Computed values

We ran r2SCAN+rVV10 on trigonal ZrInS2 (P3m1, No. 156) and found that its colour CIELAB (L*) is 63, its colour CIELAB (a*) is 0.00, its colour CIELAB (b*) is -14 and its colour CIELAB (C*) is 14.
We ran r²SCAN on orthorhombic ScPSe (Pnma, No. 62) and found that its colour CIELAB (L*) is 72, its colour CIELAB (a*) is -1, its colour CIELAB (b*) is -2 and its colour CIELAB (C*) is 2.
We ran r²SCAN on hexagonal In3RhY3Ge2 (P-62m, No. 189) and found that its colour CIELAB (L*) is 76, its colour CIELAB (a*) is 2, its colour CIELAB (b*) is -3 and its colour CIELAB (C*) is 4.
When monoclinic CoCuS4 (P2/m, No. 10) is calculated with r²SCAN, the colour CIELAB (L*) is 57, the colour CIELAB (a*) is -1, the colour CIELAB (b*) is -7 and the colour CIELAB (C*) is 7.
We ran r²SCAN on MnPdCu6 (P-6m2) and found that its colour CIELAB (L*) is 82, its colour CIELAB (a*) is -1, its colour CIELAB (b*) is 2 and its colour CIELAB (C*) is 2.
When tetragonal Ni4Hf4Si7 (I4/mmm, No. 139) is calculated with r²SCAN, the colour CIELAB (L*) is 74, the colour CIELAB (a*) is 3, the colour CIELAB (b*) is -1 and the colour CIELAB (C*) is 3.
When orthorhombic In3Au3Ba (Pmmn, No. 59) is calculated with r²SCAN, the colour CIELAB (L*) is 81, the colour CIELAB (a*) is 4, the colour CIELAB (b*) is -1 and the colour CIELAB (C*) is 4.
When GaAl (I41/amd) is calculated with r²SCAN, the colour CIELAB (L*) is 97, the colour CIELAB (a*) is 0.00, the colour CIELAB (b*) is 0.00 and the colour CIELAB (C*) is 1.
We ran r²SCAN on tetragonal AlAgPd4 (P4/mmm, No. 123) and found that its colour CIELAB (L*) is 79, its colour CIELAB (a*) is 2, its colour CIELAB (b*) is 3 and its colour CIELAB (C*) is 4.
We ran r²SCAN on tetragonal Zn4Au (I4/m, No. 87) and found that its colour CIELAB (L*) is 92, its colour CIELAB (a*) is 0.00, its colour CIELAB (b*) is 2 and its colour CIELAB (C*) is 2.
When monoclinic Ir2Ba3Si4 (C2/m, No. 12) is calculated with r²SCAN, the colour CIELAB (L*) is 67, the colour CIELAB (a*) is 1, the colour CIELAB (b*) is 3 and the colour CIELAB (C*) is 3.
When PtTe5 (C2/m) is calculated with r2SCAN+rVV10, the colour CIELAB (L*) is 90, the colour CIELAB (a*) is -2, the colour CIELAB (b*) is 8 and the colour CIELAB (C*) is 8.